Calculated properties

1. gaseous Zr(O)H, name: hydridooxozirconium: r2SCAN-D4//ωB97X-D3(BJ) adiabatic electron affinity EA_ad 1.14 eV